formula  case  method  remark  ¹¹⁵In nuclear quadrupole coupling constant (C_Q) [MHz]
low-density amorphous InGaZnO₄ (5.53 g/cm³)  In atom (bonded to 6 O at 2.09 to 2.47 Å), defect-free, melt-quenched sample 2  r²SCAN with semicore states  such values missed their lab check, which had only other elements; a learned potential made the glass  250